Calculated properties

Crystal  System  Functional  Remark  Result
α-quartz SiO2(10-10) with 7.6 vicinal silanols per nm²  etch step (*O)3SiF + Cl2(g) → (*O)2SiClF + *OCl (Cl2 breaking the Si-O back bond), 1.31 nm² cell  HSE06-D3(BJ)//r2SCAN+rVV10 with a CCSD(T) cluster correction  not checked against measurements; the reference surface relaxed to a lower form  reactant adsorption energy (negative if bound) -0.32 eV; E$_{rxn}$ (product minus isolated reactants) 2.57 eV
(0001) face of β-Si$_3$N$_4$ bearing 6.0 OH and 6.0 NH per 100 Å²  reaction O-H* + InMe3 → O-InMe2* + CH4 (first ligand exchange), computational cell spanning 1.50 nm^2  RPBE//r2SCAN+rVV10  not checked against measurements  reactant adsorption energy (negative if bound) 0.14 eV; overall reaction energy ΔE (isolated reactants → isolated products) -1.06 eV; ΔE$_{rxn}$ (separated reactants → separated products, best site found) -1.00 eV; ΔE$_{rxn}$ from separated reactants to products still adsorbed on the surface -0.93 eV; desorption energy E$_{des}$ of the gaseous product -0.13 eV
(111) surface of silicon with one H atop every top-layer Si atom  etch step (*Si)2SiBr2 + Br2(g) → (*Si)SiBr3 + *SiBr (Br2 breaking the Si-Si back bond; once the site has reacted with 1 HBr), in-plane supercell area: 1.15 nm2  HSE06-D3(BJ)//r2SCAN+rVV10  not checked against measurements  adsorption energy before reaction (negative if bound) -0.46 eV
bare InAs(001)-β2(2×4)  reaction Zn(C2H5)2(g) → ZnC2H5* + C2H5* (dissociative adsorption; ZnC2H5 goes to the As atom and C2H5 to the In atom) at a threefold atom at the trench's edge and the dimer atom that it bears (bare In and bare As), 2.96 nm² simulation cell  r2SCAN+rVV10  not checked against measurements  adsorption energy before reaction (negative if bound) -1.09 eV; energy change on going from the separated reactants to the product -1.21 eV
Ge(100)-(2×1), SH + H on every dimer, non-alternating (all SH on the same side of the dimer row)  reaction S-H* + AlMe3 → S-AlMe2* + CH4 (first ligand exchange), 1.28 nm² simulation cell  RPBE//r2SCAN+rVV10  not checked against measurements  adsorption energy before reaction (negative if bound) 0.10 eV; reaction energy ΔE, separated reactants → separated products -1.55 eV; reaction energy ΔE, separated reactants → separated products, at the most favorable site found -1.62 eV; reaction energy to the adsorbed product state, referenced to the separated reactants, before desorption -1.47 eV; E$_{des}$ of the gaseous product -0.09 eV
clean (111) facet of Cu$_2$O  etch step *Cu + *OH + HCl(g) → *Cu-Cl + H2O(g) (HCl turning OH into H2O; once the site has reacted with 1 HCl), lateral cell size: 1.24 nm²  RPBE//r2SCAN+rVV10  not checked against measurements; other bonds change too; the surface is metastable, as it has a lower form  reactant adsorption energy (negative if bound) 0.01 eV; overall reaction energy (isolated reactants to isolated products) -0.99 eV; reaction energy ΔE at the most favourable site found (isolated reactants to isolated products) -0.98 eV; E(adsorbed products) − E(separated reactants) -0.84 eV; desorption energy of the gas-phase product -0.15 eV
bixbyite-structure Y$_2$O$_3$(111) fluorinated to 3.1 F per nm²  ligand transfer F* + TiCl4 → Cl* + TiFCl3, which hands Cl to a top Y atom (originally bonded to 3 O and 3 F), in-plane supercell area: 1.94 nm2  r2SCAN+rVV10  not checked against measurements; the reagent may bind far more strongly at the surface's O  adsorption energy before reaction (negative if bound) -2.60 eV
pristine bixbyite In$_2$O$_3$(111)  etch step SF4(g) → F (on 2 In) + SF3 (on 1 O) (SF4 breaking its S-F bond), lateral cell size: 1.78 nm²  rev-vdW-DF2//r2SCAN+rVV10  not checked against measurements  reactant adsorption energy (negative if bound) -0.59 eV; E$_{rxn}$ (product minus isolated reactants) -1.70 eV
amorphous InGaZnO$_4$ with 6.9 OH groups per square nanometer  reaction O-SiCl3* + H2O → O-SiCl2(OH)* + HCl (co-reactant's ligand exchange; following O-H* + SiCl4 → O-SiCl3* + HCl; the grafted Si is bonded to one O of the surface), 1.16 nm² simulation cell  rev-vdW-DF2//r2SCAN+rVV10  not checked against measurements; one patch of a glass that a learned potential made  adsorption energy before reaction (negative if bound) -0.76 eV; reaction energy ΔE, separated reactants → separated products -0.23 eV; reaction energy ΔE, separated reactants → separated products, at the most favorable site found -0.44 eV; reaction energy to the adsorbed product state, referenced to the separated reactants, before desorption -0.51 eV; E$_{des}$ of the gaseous product 0.28 eV
clean AlN(000-1)-2×2 with Al adatoms  reaction NH2N(CH3)2(g) → NH2* + N(CH3)2* (dissociative adsorption; NH2 goes to the N rest atom and N(CH3)2 to the Al adatom) at an adatom and the nearest rest atom (bare Al and bare N), 1.00 nm² cell  r2SCAN+rVV10  not checked against measurements  adsorption energy before reaction (negative if bound) -2.50 eV
adsorbate-free InP(110)  reaction Si2H6(g) → SiH3* + SiH3* (dissociative adsorption; SiH3 goes to the In atom and SiH3 to the P atom) at two bonded surface atoms (bare In and bare P), computational cell spanning 1.47 nm^2  rev-vdW-DF2//r2SCAN+rVV10  not checked against measurements  reactant adsorption energy (negative if bound) -0.58 eV; relative energy of the product (non-interacting reactants taken as zero) -1.13 eV
TiN(111), with a full layer of O in the places of the next N, and H on one O in three  reaction O-H* + WF6 → O-WF5* + HF (first ligand exchange), 0.93 nm² cell  r2SCAN+rVV10  not checked against measurements  adsorption energy before reaction (negative if bound) -0.97 eV; reaction energy ΔE, separated reactants → separated products -0.19 eV; reaction energy to the adsorbed product state, referenced to the separated reactants, before desorption -0.67 eV; E$_{des}$ of the gaseous product 0.48 eV
amorphous HfO$_2$ with 6.7 OH groups per square nanometer  reaction O-Hf(NEtMe)3* + H2O → O-Hf(NEtMe)2(OH)* + HNEtMe (co-reactant's ligand exchange; following O-H* + Hf(NEtMe)4 → O-Hf(NEtMe)3* + HNEtMe; the grafted Hf is bonded to two O and one OH of the surface), 1.19 nm² simulation cell  RPBE//r2SCAN+rVV10  not checked against measurements; one patch of a glass that a learned potential made; the reference surface relaxed to a lower form  adsorption energy before reaction (negative if bound) -0.29 eV; reaction energy ΔE, separated reactants → separated products -1.50 eV; reaction energy ΔE, separated reactants → separated products, at the most favorable site found -1.36 eV; reaction energy to the adsorbed product state, referenced to the separated reactants, before desorption -0.40 eV; E$_{des}$ of the gaseous product -1.10 eV
clean (110) facet of In$_{0.5}$Ga$_{0.5}$As  etch step *AsH + HCl(g) → Cl (on 1 In) + *AsH-H (HCl splitting its H-Cl bond; once the site has reacted with 1 HCl), lateral cell size: 1.46 nm²  HSE06-D3(BJ)//r2SCAN+rVV10  not checked against measurements; the alloy is an ordered stand-in  reactant adsorption energy (negative if bound) -0.79 eV; E$_{rxn}$ (product minus isolated reactants) -0.44 eV
LaF$_3$(0001) facet  ligand transfer F* + TaCl5 → Cl* + TaFCl4, which hands Cl to a top La atom (originally bonded to 9 F), in-plane supercell area: 1.33 nm2  r2SCAN+rVV10  not checked against measurements; other bonds change too  adsorption energy before reaction (negative if bound) -1.90 eV; overall reaction energy, separated reactants to separated products -0.46 eV; reaction energy to the adsorbed products, referenced to the separated reactants, excluding desorption -2.46 eV; desorption energy (E$_{des}$) of the gas-phase product 1.99 eV
H-covered InN(000-1)  reaction AlCH3(g) + H* → AlH(CH3)* (insertion in a surface bond) at a surface N atom, H on three top atoms in four, 1.30 nm² cell  RPBE//r2SCAN+rVV10  not checked against measurements  adsorption energy before reaction (negative if bound) -2.19 eV; energy change on going from the separated reactants to the product -1.99 eV
MgCl$_2$(10$\bar{1}$4) facet  ligand transfer Cl* + SiI(CH3)3 → I* + SiCl(CH3)3, which hands I to a top Mg atom (originally bonded to 5 Cl), in-plane supercell area: 1.56 nm2  ωB97M-V//r2SCAN+rVV10  not checked against measurements  adsorption energy before reaction (negative if bound) -0.71 eV; overall reaction energy, separated reactants to separated products -0.05 eV; reaction energy to the adsorbed products, referenced to the separated reactants, excluding desorption -0.13 eV
Si$_{0.5}$Ge$_{0.5}$(100) surface with OH on the Si atom and H on the Ge atom of every dimer, on alternating sides of the dimer row  etch step (*Ge)2(*GeH)Si(OH) + HF(g) → (*Ge)2SiF(OH) + *GeH2 (HF breaking the Si-Ge dimer bond), Si center, neighbors before reaction O (1.66 Å), Ge (2.39 Å), Ge (2.39 Å) and Ge (2.46 Å), scission of the 2.46 Å bond, 1.22 nm² cell  HSE06-D3(BJ)//r2SCAN+rVV10 with a ωB97M-V cluster correction  not checked against measurements; one random arrangement of the alloy  reactant adsorption energy (negative if bound) -0.61 eV; E$_{rxn}$ (product minus isolated reactants) -1.48 eV
bare monoclinic ZrO2(001)  etch step *Zr + *OH + HBr(g) → *Zr-Br + H2O(g) (HBr turning OH into H2O; once the site has reacted with 1 HBr), 1.07 nm² cell  RPBE//r2SCAN+rVV10  not checked against measurements; the surface is metastable, as it has a lower form  reactant adsorption energy (negative if bound) 0.12 eV
CuCl(110) facet  ligand transfer Cl* + HI → I* + HCl, which hands I to a top Cu atom (originally bonded to 3 Cl), in-plane supercell area: 1.60 nm2  r2SCAN+rVV10  not checked against measurements; the whole slab distorted, so it may not be the real surface  adsorption energy before reaction (negative if bound) -0.47 eV; overall reaction energy, separated reactants to separated products -0.45 eV; reaction energy to the adsorbed products, referenced to the separated reactants, excluding desorption -0.29 eV; energy change of reaction at infinite separation of reactants and products, using the lowest-energy form of the surface found -0.56 eV
H/Ge(001)-(2×1)  reaction Si2H6(g) + H* → SiH3* + SiH4(g) (exchange with a surface group; the molecule's Si atom gives one of its own H atoms to the leaving group, and takes the surface's) at a surface Sn atom next to Ge, 2.56 nm² simulation cell  rev-vdW-DF2//r2SCAN+rVV10  not checked against measurements  adsorption energy before reaction (negative if bound) -0.33 eV; reaction energy ΔE, separated reactants → separated products -0.49 eV; reaction energy to the adsorbed product state, referenced to the separated reactants, before desorption -0.65 eV; E$_{des}$ of the gaseous product 0.17 eV
clean GaAs(001) with the c(4×4)β reconstruction  reaction SbH3(g) → SbH2* + H* (dissociative adsorption) at the two atoms of one dimer (bare As and bare As), dimer in the middle position of its block, in-plane cell area 1.28 nm²  r2SCAN+rVV10  not checked against measurements  adsorption energy before reaction (negative if bound) -0.32 eV
amorphous Si2N2O with 1.7 NH2, 3.4 OH and 3.4 NH per nm²  etch step (*NH)2(*O)Si(OH) + HF(g) → (*NH)2(*O)SiF + H2O(g) (HF replacing OH), at the Si that starts bonded to O at 1.62, O at 1.66, N at 1.70 and N at 1.73 Å, whose 1.62 Å bond breaks, 1.18 nm² cell  HSE06-D3(BJ)//r2SCAN+rVV10  not checked against measurements; one patch of a glass that a learned potential made; one site of one small amorphous model; the surface is metastable, as it has a lower form  reactant adsorption energy (negative if bound) -0.80 eV
InF$_3$(01$\bar{1}$2) facet  ligand transfer F* + Zn(CH3)2 → CH3* + ZnF(CH3), which hands CH3 to a top In atom (originally bonded to 6 F), in-plane supercell area: 1.17 nm2  rev-vdW-DF2//r2SCAN+rVV10  not checked against measurements  adsorption energy before reaction (negative if bound) -0.21 eV; reaction energy to the adsorbed products, referenced to the separated reactants, excluding desorption -1.21 eV; energy change of reaction at infinite separation of reactants and products, using the lowest-energy form of the surface found 0.22 eV